First-principles data

At the r2SCAN shifted to the HSE06 gap level, BiOF (space group R-3m) shows a n_∞ of 2.10, an electronic contribution to the dielectric constant of 4.40, an index of refraction at 589 nm of 2.15, a birefringence Δn at long wavelengths of 0.043, a Δn at 589 nm of 0.051 and an Abbe value of 27. Experimentally, BiOF (zavaritskite, P4/nmm) has a refractive index of 2.213 (at 589 nm).
At the r2SCAN+rVV10 shifted to the HSE06 gap level, H₂O₆P₂Th (space group P-3m1) shows a n_∞ of 1.65, an electronic contribution to the dielectric constant of 2.73, an index of refraction at 589 nm of 1.67, a birefringence Δn at long wavelengths of 0.056, a Δn at 589 nm of 0.059 and an Abbe value of 59.
At the r2SCAN+rVV10 shifted to the HSE06 gap level, CdCl₅K₂Li (space group Cmc2₁) shows a n_∞ of 1.68, an electronic contribution to the dielectric constant of 2.81, an index of refraction at 589 nm of 1.70, a birefringence Δn at long wavelengths of 0.023, a Δn at 589 nm of 0.026 and an Abbe value of 44.
At the r2SCAN+U+rVV10 shifted to the HSE06 gap level, AcCl₈MnTl₂ (space group P-1) shows a n_∞ of 2.02, an electronic contribution to the dielectric constant of 4.06, an index of refraction at 589 nm of 2.15, a birefringence Δn at long wavelengths of 0.227, a Δn at 589 nm of 0.434 and a direct optical absorption onset E_onset at 1 μm⁻¹ of 1.92 eV.
According to r2SCAN+rVV10 shifted to the HSE06 gap, P₄Rb₅ (space group C2/m) has a n_∞ of 2.82, an electronic contribution to the dielectric constant of 7.97, an index of refraction at 589 nm of 2.15, a birefringence Δn at long wavelengths of 0.828, a Δn at 589 nm of 0.643 and a direct optical absorption onset E_onset at 1 μm⁻¹ of 0.87 eV.
According to r2SCAN+rVV10 shifted to the HSE06 gap, C₁₀H₁₀O₃ (space group P-1) has a n_∞ of 1.89, an electronic contribution to the dielectric constant of 3.57, an index of refraction at 589 nm of 2.03, a birefringence Δn at long wavelengths of 0.773, a Δn at 589 nm of 1.038 and a direct optical absorption onset E_onset at 1 μm⁻¹ of 3.22 eV.
According to r2SCAN+rVV10 shifted to the HSE06 gap, C4H11GaN2S2 (space group P21/c) has a n_∞ of 1.85, an electronic contribution to the dielectric constant of 3.42, an index of refraction at 589 nm of 1.89, a birefringence Δn at long wavelengths of 0.080, a Δn at 589 nm of 0.088 and an Abbe value of 31.
At the r2SCAN+rVV10 shifted to the HSE06 gap level, K2PdPo2 (space group Immm) shows a n_∞ of 2.97, an electronic contribution to the dielectric constant of 8.83, an index of refraction at 589 nm of 2.72, a birefringence Δn at long wavelengths of 1.299, a Δn at 589 nm of 1.030 and a direct optical absorption onset E_onset at 1 μm⁻¹ of 1.66 eV.
According to r2SCAN shifted to the HSE06 gap, AcCs₃F₇ (space group Cm) has a n_∞ of 1.65, an electronic contribution to the dielectric constant of 2.71, a birefringence Δn at long wavelengths of 0.464, a Δn at 589 nm of 0.121, a direct optical absorption onset E_onset at 1 μm⁻¹ of 1.73 eV and a calculated absorption onset relative to the band gap of 0.07 eV.
According to r2SCAN+rVV10 shifted to the HSE06 gap, Cl₆NaU (space group C2/m) has a n_∞ of 1.77, an electronic contribution to the dielectric constant of 3.13, an index of refraction at 589 nm of 1.81, a birefringence Δn at long wavelengths of 0.012, a Δn at 589 nm of 0.012 and an Abbe value of 28.
At the r2SCAN+rVV10 shifted to the HSE06 gap level, Ca₂CsP₂Rb (space group P4mm) shows a n_∞ of 2.31, an electronic contribution to the dielectric constant of 5.35, an index of refraction at 589 nm of 2.56, a birefringence Δn at long wavelengths of 0.006, a Δn at 589 nm of 0.020 and a direct optical absorption onset E_onset at 1 μm⁻¹ of 2.81 eV.
According to r2SCAN shifted to the HSE06 gap, AsBePSn (space group I2₁2₁2₁) has a n_∞ of 3.20, an electronic contribution to the dielectric constant of 10.2, an index of refraction at 589 nm of 3.74, a birefringence Δn at long wavelengths of 0.145, a Δn at 589 nm of 0.285 and a direct optical absorption onset E_onset at 1 μm⁻¹ of 2.16 eV.
At the r2SCAN+U shifted to the HSE06 gap level, MnO₂₄P₆Sb₃ (space group P1) shows a n_∞ of 1.65, an electronic contribution to the dielectric constant of 2.72, an index of refraction at 589 nm of 1.67, a birefringence Δn at long wavelengths of 0.034, a Δn at 589 nm of 0.040 and an Abbe value of 49.
At the r2SCAN+U+rVV10 shifted to the HSE06 gap level, Al₂Cl₈Ti (space group P2₁/c) shows a n_∞ of 1.70, an electronic contribution to the dielectric constant of 2.91, an index of refraction at 589 nm of 1.73, a birefringence Δn at long wavelengths of 0.034, a Δn at 589 nm of 0.037 and an Abbe value of 43.
According to r2SCAN+rVV10 shifted to the HSE06 gap, BaH₄O₄P₂ (space group Ccce) has a n_∞ of 1.64, an electronic contribution to the dielectric constant of 2.69, an index of refraction at 589 nm of 1.66, a birefringence Δn at long wavelengths of 0.013, a Δn at 589 nm of 0.013 and an Abbe value of 57.
At the r2SCAN shifted to the HSE06 gap level, C₂LiO₆Pr (space group C2/c) shows a n_∞ of 1.71, an electronic contribution to the dielectric constant of 2.93, an index of refraction at 589 nm of 1.73, a birefringence Δn at long wavelengths of 0.154, a Δn at 589 nm of 0.161 and an Abbe value of 58.
According to r2SCAN shifted to the HSE06 gap, Li5PuO6 (space group C2/m) has a n_∞ of 2.14, an electronic contribution to the dielectric constant of 4.59, an index of refraction at 589 nm of 2.25, a birefringence Δn at long wavelengths of 0.014, a Δn at 589 nm of 0.014 and an Abbe value of 13.
At the r2SCAN+rVV10 shifted to the HSE06 gap level, C₁₁H₁₀O₂ (space group P-1) shows a n_∞ of 1.85, an electronic contribution to the dielectric constant of 3.43, an index of refraction at 589 nm of 1.93, a birefringence Δn at long wavelengths of 0.580, a Δn at 589 nm of 0.702 and an Abbe value of 13.
At the r2SCAN+rVV10 shifted to the HSE06 gap level, Ag₂GaInSe₂Te₂ (space group C2) shows a n_∞ of 2.88, an electronic contribution to the dielectric constant of 8.27, an index of refraction at 589 nm of 3.23, a birefringence Δn at long wavelengths of 0.022, a Δn at 589 nm of 0.064 and a direct optical absorption onset E_onset at 1 μm⁻¹ of 1.21 eV.
According to r2SCAN+rVV10 shifted to the HSE06 gap, Se₂SnSr (space group P2₁/c) has a n_∞ of 3.01, an electronic contribution to the dielectric constant of 9.08, an index of refraction at 589 nm of 3.82, a birefringence Δn at long wavelengths of 0.135, a Δn at 589 nm of 0.598 and a direct optical absorption onset E_onset at 1 μm⁻¹ of 1.58 eV.
At the r2SCAN shifted to the HSE06 gap level, BaO₂PU (space group Cmcm) shows a n_∞ of 2.53, an electronic contribution to the dielectric constant of 6.41, an index of refraction at 589 nm of 3.08, a birefringence Δn at long wavelengths of 0.287, a Δn at 589 nm of 0.839 and a direct optical absorption onset E_onset at 1 μm⁻¹ of 2.09 eV.
At the r2SCAN+rVV10 shifted to the HSE06 gap level, ZnIn2TeS3 (space group P1) shows a n_∞ of 2.53, an electronic contribution to the dielectric constant of 6.39, an index of refraction at 589 nm of 2.80, a birefringence Δn at long wavelengths of 0.050, a Δn at 589 nm of 0.147 and a direct optical absorption onset E_onset at 1 μm⁻¹ of 2.15 eV.
According to r2SCAN shifted to the HSE06 gap, AgMnO₆Pu (space group P-31c) has a n_∞ of 3.01, an electronic contribution to the dielectric constant of 9.06, an index of refraction at 589 nm of 2.94, a birefringence Δn at long wavelengths of 0.320, a Δn at 589 nm of 0.601 and a direct optical absorption onset E_onset at 1 μm⁻¹ of 1.23 eV.
According to r2SCAN shifted to the HSE06 gap, O₂Si (space group R-3) has a n_∞ of 1.39, an electronic contribution to the dielectric constant of 1.93, an index of refraction at 589 nm of 1.40, a birefringence Δn at long wavelengths of 0.002, a Δn at 589 nm of 0.002 and an Abbe value of 87. Experimentally, O2Si (amorphous) has an electronic permittivity of 2.15 (high-frequency dielectric constant). Experimentally, O2Si (quartz, P3121) has a refractive index of 1.55 (average index) and a size of the birefringence of 0.009 (amethyst quartz).